First-principles data

α-PbO2 in Pbcn
functional: r²SCAN + SOC
remark: The undoped crystal's own electrons and holes change the coefficient by 10 μV/K or more up to 10²¹ per cm³ at 300 K, up to 10²¹ at 600 K and up to 10²¹ at 900 K, and the second set's often at heavier doping and lower temperature too. Those values, of which some even have their sign reversed, hang on the overlap, and on giving electrons and holes the same relaxation time. r2SCAN can close a real gap
undoped electrical conductivity over relaxation time along the a axis at 300 K: 3.4 ×10¹⁸ per Ω m s
undoped electrical conductivity over relaxation time along the a axis at 600 K: 8.5 ×10¹⁸ per Ω m s
undoped electrical conductivity over relaxation time along the a axis at 900 K: 14 ×10¹⁸ per Ω m s
intrinsic σ/τ along b at 300 K: 3.3 ×10¹⁸ per Ω m s
intrinsic σ/τ along b at 600 K: 7.9 ×10¹⁸ per Ω m s
intrinsic σ/τ along b at 900 K: 13 ×10¹⁸ per Ω m s

orthorhombic N4 Ti2 Zr1 in Cmcm
functional: HSE06 + SOC
undoped conductivity σ divided by scattering time τ at 300 K: 10 ×10¹⁸ per Ω m s
undoped conductivity σ divided by scattering time τ at 600 K: 12 ×10¹⁸ per Ω m s
undoped conductivity σ divided by scattering time τ at 900 K: 15 ×10¹⁸ per Ω m s

monoclinic Ag2 In2 S1 Te3 in C2
functional: r²SCAN + SOC
remark: The undoped crystal's own electrons and holes change the coefficient by 10 μV/K or more up to 10¹⁸ per cm³ at 600 K and up to 10¹⁹ at 900 K, and the second set's often at heavier doping and lower temperature too. Those values, of which some even have their sign reversed, hang on the gap, and on giving electrons and holes the same relaxation time. r2SCAN usually makes a gap too narrow. HSE06 gives these bands a gap of 0.94 eV
smallest eigenvalue of the σ/τ tensor at zero doping and 300 K: 3e-05 ×10¹⁸ per Ω m s
smallest eigenvalue of the σ/τ tensor at zero doping and 600 K: 0.015 ×10¹⁸ per Ω m s
smallest eigenvalue of the σ/τ tensor at zero doping and 900 K: 0.16 ×10¹⁸ per Ω m s

Li3CuO3 in P42/mnm
functional: r²SCAN + SOC
remark: The undoped crystal's own electrons and holes change the coefficient by 10 μV/K or more up to 10¹⁸ per cm³ at 900 K, and the second set's often at heavier doping and lower temperature too. Those values hang on the gap, and on giving electrons and holes the same relaxation time. r2SCAN usually makes a gap too narrow. HSE06 gives these bands a gap of 2.91 eV; The holes are so heavy that they may hop rather than move in bands, which the calculation assumes
undoped electrical conductivity over relaxation time along the a axis at 900 K: 0.0013 ×10¹⁸ per Ω m s
undoped conductivity σ along lattice vector c divided by scattering time τ at 900 K: 0.00027 ×10¹⁸ per Ω m s

BiCu2AlSe4 in I-42m
functional: r²SCAN + SOC
remark: The undoped crystal's own electrons and holes change the coefficient by 10 μV/K or more up to 10¹⁹ per cm³ at 300 K, up to 10²⁰ at 600 K and up to 10²⁰ at 900 K, and the second set's often at heavier doping and lower temperature too. Those values hang on the gap, and on giving electrons and holes the same relaxation time. r2SCAN usually makes a gap too narrow. HSE06 gives these bands a gap of 0.38 eV
undoped electrical conductivity over relaxation time along the a axis at 300 K: 0.35 ×10¹⁸ per Ω m s
undoped electrical conductivity over relaxation time along the a axis at 600 K: 2.9 ×10¹⁸ per Ω m s
undoped electrical conductivity over relaxation time along the a axis at 900 K: 7.2 ×10¹⁸ per Ω m s
undoped conductivity σ along lattice vector c divided by scattering time τ at 300 K: 0.093 ×10¹⁸ per Ω m s
undoped conductivity σ along lattice vector c divided by scattering time τ at 600 K: 0.70 ×10¹⁸ per Ω m s
undoped conductivity σ along lattice vector c divided by scattering time τ at 900 K: 1.6 ×10¹⁸ per Ω m s

cubic Au1 Hf1 In1 in F-43m
functional: HSE06 + SOC
undoped conductivity σ divided by scattering time τ at 300 K: 0.00022 ×10¹⁸ per Ω m s
undoped conductivity σ divided by scattering time τ at 600 K: 0.080 ×10¹⁸ per Ω m s
undoped conductivity σ divided by scattering time τ at 900 K: 0.72 ×10¹⁸ per Ω m s

rhombohedral Ge1 Sb2 Se4 in R-3m
functional: r²SCAN + SOC
remark: The undoped crystal's own electrons and holes change the coefficient by 10 μV/K or more up to 10¹⁹ per cm³ at 600 K and up to 10¹⁹ at 900 K, and the second set's often at heavier doping and lower temperature too. Those values hang on the gap, and on giving electrons and holes the same relaxation time. r2SCAN usually makes a gap too narrow. HSE06 gives these bands a gap of 0.30 eV
undoped conductivity σ divided by scattering time τ at 300 K: 0.013 ×10¹⁸ per Ω m s
undoped conductivity σ divided by scattering time τ at 600 K: 0.28 ×10¹⁸ per Ω m s
undoped conductivity σ divided by scattering time τ at 900 K: 1.2 ×10¹⁸ per Ω m s

tetragonal Mo1 N1 Ta1 in P4/nmm
functional: HSE06 + SOC
undoped electrical conductivity over relaxation time along the a axis at 300 K: 980 ×10¹⁸ per Ω m s
undoped electrical conductivity over relaxation time along the a axis at 600 K: 960 ×10¹⁸ per Ω m s
undoped electrical conductivity over relaxation time along the a axis at 900 K: 940 ×10¹⁸ per Ω m s
undoped conductivity σ along lattice vector c divided by scattering time τ at 300 K: 83 ×10¹⁸ per Ω m s
undoped conductivity σ along lattice vector c divided by scattering time τ at 600 K: 83 ×10¹⁸ per Ω m s
undoped conductivity σ along lattice vector c divided by scattering time τ at 900 K: 85 ×10¹⁸ per Ω m s